r²SCAN with spin–orbit coupling gives AgFe4Zr [F-43m] an orbital moment of Zr for a-axis magnetisation of -0.019 μB, an orbital moment of Fe for a-axis magnetisation of 0.037 μB and an orbital moment of Ag for a-axis magnetisation of -0.012 μB.